DFT results

crystal  system  functional  remark  result
bond scission of adsorbed CF4 that gives CF3* and F* on rhodium (211)  -  rev-vdW-DF2  not checked against measurements  reaction energy relative to isolated adsorbed species, without coadsorbate interactions -0.79 eV
vitreous Si3N4  reaction Si-N + H2S → Si-SH + H-N of one molecule with one Si-N bond, lowest located in a site search for this bond type  rev-vdW-DF2 on r2SCAN+rVV10 geometries  the same calculation in r2SCAN+rVV10 missed its lab check on reaction energies; a learned potential made the glass; the attacked bond doesn't fully break  E(product) − E(empty glass) − E(free molecule) 0.38 eV
MoF5* + SiCl3* → MoF4* + SiCl3F* on Mo3Si(110) (Si termination)  -  optB88-vdW//rev-vdW-DF2  this method puts whole depositions too far uphill; a bond is so stretched that an adsorbate may be little more than its pieces  reaction energy relative to isolated adsorbed species, without coadsorbate interactions 0.10 eV
elementary step Ni(CH2CHCH2)2* → Ni(CH2CHCH2)* + CH2CHCH2* on NiSi(111) with mixed Ni/Si termination  -  RPBE//rev-vdW-DF2  this method puts whole depositions too far uphill  reaction energy relative to isolated adsorbed species, without coadsorbate interactions -1.55 eV
bond scission of adsorbed IrH(CO)2 that gives Ir(CO)2* and H* on iridium (111)  -  RPBE//rev-vdW-DF2  this method puts whole depositions too far uphill  reaction energy relative to isolated adsorbed species, without coadsorbate interactions 0.03 eV
elementary step *MoCl → *Mo + *Cl on Mo(111)  -  r2SCAN+rVV10//rev-vdW-DF2  this method puts whole depositions too far uphill  reaction energy relative to isolated adsorbed species, without coadsorbate interactions 0.15 eV
bare W(110) surface  reaction C4H7O* + H2 → butanal + H* at a full inhibitor layer of butanal (bound by butanal → C4H7O* + ½ H2; 4.0 per nm²), 1.48 nm² surface unit cell  r2SCAN+rVV10  this method missed its lab check on layers' densities and losses  reaction energy before product desorption, relative to the separated reactants -1.06 eV; reaction energy from the separated reactants to the separated products 1.38 eV; ΔE, separated reactants → separated products, annealed surface 1.15 eV; desorption energy E_des of the gas-phase product 2.44 eV
c-[C(C(CH)(CH2))CH(O)CHC(C)CHCH]* + O* → c-[C(C(C)(CH2))CH(O)CHC(C)CHCH]* + OH* on Ru(0001)  -  r2SCAN+rVV10//rev-vdW-DF2  not checked against measurements  reaction energy relative to isolated adsorbed species, without coadsorbate interactions 0.46 eV
the reaction Ta(NH3)Br5* → Ta(HBr)(NH2)Br4* on N-terminated ε-TaN(10-11)  -  rev-vdW-DF2  this method puts whole depositions too far uphill  reaction energy relative to isolated adsorbed species, without coadsorbate interactions 0.84 eV
amorphous SiO2 with 4.1 OH per nm²  reaction MeSO3H → O3SMe* + H* (by O-H scission, opening one of the surface's Si-O bonds; MeSO3H = methanesulfonic acid), 1.45 nm² cell  rev-vdW-DF2//r2SCAN+rVV10  not checked against measurements; one patch of a glass that a learned potential made; the slab has a lower form  reaction energy before product desorption, relative to the separated reactants -1.08 eV
H-terminated Si0.5Ge0.5(001)-(2×1) apart from the reaction site, pseudomorphically strained to Si (−2.0%)  reaction Cl* + H* → HCl(g) (recombinative desorption) at the two atoms of one dimer (Ge-Cl and Ge-H), surface cell area 2.36 nm²  HSE06-D3(BJ)//r2SCAN+rVV10 with a ωB97M-V cluster correction  not checked against measurements; one random arrangement of the alloy  reaction energy to the separated products 2.15 eV; energy change of reaction up to the adsorbed products 1.85 eV; desorption energy E_des (gaseous product) 0.30 eV
elementary step CHCHCCCHCHCC* → CCCHCHCC* + C2H2* on IrAl(110) with mixed Al/Ir termination  -  RPBE//rev-vdW-DF2  not checked against measurements  reaction energy relative to isolated adsorbed species, without coadsorbate interactions 0.05 eV
otherwise H-covered Si(001)-2×1  reaction Si2H6(g) → SiH3* + SiH3* (dissociative adsorption; SiH3 goes to the Sb atom and SiH3 to the Si atom) at the two atoms of one dimer (bare Si and bare Sb), 2.36 nm² cell  HSE06-D3(BJ)//r2SCAN+rVV10 with a ωB97M-V cluster correction  not checked against measurements; other bonds change too; the surface rearranged as it relaxed  E_rxn (product vs. separated reactants) -0.37 eV
reaction NH* + O* → OH* + N* on Si-terminated CoSi2(111) precovered with 16.1 Si per nm²  1.12 nm² surface supercell  RPBE//rev-vdW-DF2  not checked against measurements; the surface itself rearranges  reaction energy relative to isolated adsorbed species, without coadsorbate interactions -0.39 eV
TaCl5* + AlCl3* → AlCl4* + TaCl4* on Al3Ta(110) (Al termination)  -  rev-vdW-DF2  this method puts whole depositions too far uphill; the program warned about an electronic state  reaction energy relative to isolated adsorbed species, without coadsorbate interactions -0.80 eV
a-Ta2O5 with an OH site density of 4.7 sites/nm²  reaction O-[C4H12NSi]* + Hf(NMe2)4 → O-Hf(NMe2)3* + [C4H12NSi]NMe2 (Hf(NMe2)4 = tetrakis(dimethylamido)hafnium) at a full inhibitor layer of bis(dimethylamino)dimethylsilane (bound by SiMe2(NMe2)2 + H* → SiC4H12N* + C2H7N; 3.1 per nm²), less one molecule per cell,, 1.27 nm² surface unit cell  rev-vdW-DF2//r2SCAN+rVV10  not checked against measurements; one patch of a glass that a learned potential made; other bonds change too; the slab has a lower form  reaction energy before product desorption, relative to the separated reactants 0.44 eV; reaction energy from the separated reactants to the separated products -0.39 eV